Calculated properties

We ran TASK on interstitial H near the interface of Al2O3 on As-terminated In0.5Ga0.5As(001) (9.2 Å into the In0.5Ga0.5As from interface 1, the upper As-terminated (001) face of In0.5Ga0.5As against Al2O3, bonded to 1 As + 1 In at charge +1, bonded to 1 Ga at charge -1) (remark: one site in one model; one charge is only metastable; the same calculation in HSE06 missed its lab check) and found that its thermodynamic charge-state transition energy (+1/0) from the valence band top of In₀.₅Ga₀.₅As is 1.14 eV.